Simulation summary

Crystal; Case; Method; Remark; Voronoi spin population of the atom [electrons]
Si; Sc in an interstitial position (Scᵢ), charge 0, spin 3/2, about Td symmetry, nucleus: Si with 4 Si at 2.34 to 2.45 Å and 1 Sc at 2.79 Å, 2.79 Å from the atom with the most spin, mean of 6 alike; DD-PBE0 on HSE06 geometries; "the ground state is unsure; sensitive to the k-mesh"; 0.117
β-SiC; Si self-interstitial (Siᵢ), 3C polytype, charge +1, spin 1/2, about Cs symmetry, nucleus: Si with 3 C at 1.75 to 1.95 Å and 4 Si at 2.14 to 2.48 Å, part of the defect and with the most spin; r2SCAN on HSE06 geometries; "this charge is never the stable one; the state is in doubt"; 0.333